[r²SCAN] intermetallic La₂CoAg (P2₁/m): stiffness matrix element C44 = 18.4 GPa, stiffness matrix element C55 = 14.0 GPa, stiffness matrix element C66 = 24.3 GPa, stiffness matrix element C15 = -6.5 GPa, stiffness matrix element C25 = 0.6 GPa, stiffness matrix element C35 = 2.9 GPa
[r²SCAN] intermetallic Ba₃Au₃Ga (C2/m) (remark: metallic, and in good metals electrons carry most of the heat): Pugh's ratio B/G = 2.77, speed of longitudinal sound waves = 2.40 km/s, transverse elastic wave velocity v_t = 1.18 km/s, mean acoustic wave velocity = 1.33 km/s, θ_D = 126 K, minimum lattice thermal conductivity κ_min = 0.27 W/m·K
[r²SCAN] intermetallic MgGa₉Al₂ (P4/mmm): L* (CIELAB colour) = 97, a* value = 0.00, CIE b* = 0.00, CIELAB chroma = 0.00
[r²SCAN] CsNd(SeO3)2 (C2/c): valence-band separation E_v1 − E_v2 = 0.00 eV
[r²SCAN] intermetallic LaRhGa (P4/nmm): absorption cross section per unit volume of a small sphere in water from 400 to 700 nm = 17 μm²/μm³, absorption cross section per unit volume of a small sphere in water from 700 to 1350 nm = 5.3 μm²/μm³
[r²SCAN] Cs₂Rb₅Au₃O₂ (cesium rubidium gold oxide) (I4/mmm): electron effective mass in the ab plane = 0.39 m0
[r²SCAN] intermetallic NiRhCu₆ (P4/mmm): volume per atom = 12 Å^3/atom
[r²SCAN] Ba₃CaSn₂O₉ (barium calcium tin oxide) (P3̄m1): plasma energy = 1.49 eV, v_F,rms = 1.74 ×10⁵ m/s, λ × ρ_0 = 40.5 ×10⁻¹⁶ Ω m², minimum plasma frequency = 0.72 eV, max. plasma freq. = 1.75 eV, resistivity × MFP along the best axis = 29.6 ×10⁻¹⁶ Ω m²